DFT results

phonons alone in r²SCAN, at 300 K run on AlPtZr [P-62m] finished: electron λ_mfp (300 K, r2SCAN) = 3.3 nm
phonons alone in r²SCAN, at 300 K run on Ga2La [P6/mmm] finished: electron λ_mfp (300 K, r2SCAN) = 4.0 nm
phonons alone in r²SCAN, at 300 K run on OsFeTi2 [Fm-3m] finished: electron λ_mfp (300 K, r2SCAN) = 44.4 nm
phonons alone in r²SCAN, at 300 K run on IrRhLu2 [Fm-3m] finished: electron λ_mfp (300 K, r2SCAN) = 50.0 nm
phonons alone in r²SCAN, at 300 K run on Al4Ra [I4/mmm] finished: electron λ_mfp (300 K, r2SCAN) = 12.0 nm
phonons alone in r²SCAN, at 300 K run on TiBH [R-3m] finished: electron λ_mfp (300 K, r2SCAN) = 19.5 nm
phonons alone in r²SCAN, at 300 K run on PdLi [P-6m2] finished: electron λ_mfp (300 K, r2SCAN) = 41.7 nm
phonons alone in r²SCAN, at 300 K run on PtRuSc2 [Fm-3m] finished: electron λ_mfp (300 K, r2SCAN) = 62.9 nm
phonons alone in r²SCAN, at 300 K run on Mg2Ni3Be [R-3m] finished: electron λ_mfp (300 K, r2SCAN) = 9.9 nm
phonons alone in r²SCAN, at 300 K run on SnHgYb [P63mc] finished: electron λ_mfp (300 K, r2SCAN) = 13.4 nm
phonons alone in r²SCAN, at 300 K run on Li2PtAu [I4/mmm] finished: electron λ_mfp (300 K, r2SCAN) = 28.2 nm
phonons alone in r²SCAN, at 300 K run on ThPtSi [I41md] finished: electron λ_mfp (300 K, r2SCAN) = 2.0 nm